Calculations on Al1 As1 In2 P2 [P3m1] with DFT (LDA) yield a hole mass (harmonic mean over directions) of 0.136 m_e.
With DFT-PBE, we obtain for Zn3InGaO6 [R3m] (-3% uniaxial strain along [0001]) a hole mass (harmonic mean over directions) of 0.974 m_e, an energy relative to the unstrained cell of 5.983 meV/atom and a uniaxial stress, positive in tension of -4.969 GPa.